DD-PBE0 on HSE06 geometries gives a Ni-for-La substitution in hexagonal lanthana (charge +1, spin 2, about Cs symmetry, nucleus: La with 7 O at 2.37 to 2.76 Å, 3.93 Å from the atom with the most spin, mean of 2 alike) (remark: hardly checked against measurements for such a metal; a lower, rearranged state exists; the isotropic part lacks core polarization) an isotropic ¹³⁹La hyperfine coupling a of 3.91 MHz and an axial ¹³⁹La hyperfine coupling b (A∥ = a + 2b) of 1.05 MHz.